At the HSE06 + SOC level, free holes in Bi2Te3-type In2Te3 (space group R-3m, no. 166) shows a thermoelectric power (TEP) at 900 K with doping of 1e+18 per cubic centimetre of 8 uV/K, a thermoelectric power (TEP) at 900 K with doping of 1e+19 per cubic centimetre of 8 uV/K and a thermoelectric power (TEP) at 900 K with doping of 1e+20 per cubic centimetre of 9 uV/K.
At the r2SCAN+U level, CaBi2MnO6 (space group R3, no. 146) shows a single-axis rms displacement u_rms (Ca, 0 K) of 0.044 Å, a single-axis rms displacement u_rms (Bi, 0 K) of 0.033 Å, a single-axis rms displacement u_rms (Mn, 0 K) of 0.036 Å and a single-axis rms displacement u_rms (O, 0 K) of 0.060 Å.
At the r2SCAN level, the 197Au Mössbauer parameters of PtAu2Al6 (space group Immm, no. 71) shows a Mössbauer quadrupole splitting of gold of 0.10 mm/s, an electric field gradient V_zz at Au of 0.91 ×10²¹ V/m² and an electric field gradient asymmetry η at the gold nucleus of 0.37.
At the r2SCAN+rVV10 level, Rb2LiAmCl6 (space group Fm-3m, no. 225) shows an Am atomic magnetic moment μ(Am) of 5.70 Bohr magnetons.
At the r2SCAN level, Sr5Sn2As (space group I4/mcm, no. 140) shows a mean net atomic charge of Sr from Bader analysis of 1.27 e, a mean net atomic charge of Sn from Bader analysis of -1.93 e and a mean net atomic charge of As from Bader analysis of -2.17 e.
At the r2SCAN level, Hf5NbMn6 (space group Immm) shows a spin-wave bandwidth of 547 meV, a D_sw of 830 meV Å² and an exchange stiffness A of 23 pJ/m.
At the r2SCAN + SOC level, Zr2FeIr2CuAl2 (space group P-4m2, no. 115) shows a magnetocrystalline anisotropy energy per unit volume of 2.51 MJ/m³ and a MCA energy of 1.9 meV per magnetic atom.
According to r2SCAN + SOC, ScCrNbO6 (space group P-31c, no. 163) has a magnetocrystalline anisotropy energy per unit volume of -0.38 MJ/m³ and a MCA energy of -0.24 meV per magnetic atom.
According to r2SCAN, Cu2CdGeSe2S2 (space group C2, no. 5) has a single-axis rms displacement u_rms (Cu, 0 K) of 0.054 Å, a single-axis rms displacement u_rms (Cd, 0 K) of 0.046 Å, a single-axis rms displacement u_rms (Ge, 0 K) of 0.041 Å, a single-axis rms displacement u_rms (Se, 0 K) of 0.043 Å and a single-axis rms displacement u_rms (S, 0 K) of 0.051 Å.
At the HSE06 + SOC level, free holes in Mg2Ir5SiB2 (space group P4/mbm, no. 127) shows a thermoelectric power (TEP) at 600 K with doping of 1e+21 per cubic centimetre of 4 uV/K.
According to r2SCAN+U+rVV10, Cs2NiI4 (space group P4/mmm, no. 123) has a valence-band hole effective mass within the ab plane of 1.2 m_0.
At the r2SCAN level, the 197Au Mössbauer parameters of Sc4AuC3 (space group P6_3/mmc, no. 194) shows a Mössbauer quadrupole splitting of gold of 1.92 mm/s, an electric field gradient V_zz at Au of 18.1 ×10²¹ V/m² and an electric field gradient asymmetry η at the gold nucleus of 0.00.